When the D03 Fe₃Si(110)/monoclinic Bi₂In₄S₉(001) interface is calculated with r2SCAN+rVV10, the shortest distance across is 2.23 Å and the interface dipole is 0.379 eV.
When the fcc Pb(100)/cubic SrSe(100) interface is calculated with r2SCAN+rVV10, the shortest distance across is 3.16 Å and the interface dipole is 0.709 eV.
We ran r2SCAN+rVV10 on Fm-3m Ag(111) on R-3m UO2F2(0001) and found that its shortest distance across is 2.41 Å and its interface dipole is -1.83 eV.
When the orthorhombic V₃B₄(112)/rhombohedral RbYS₂(0001) interface is calculated with r2SCAN+rVV10, the shortest distance across is 3.37 Å and the interface dipole is 2.87 eV.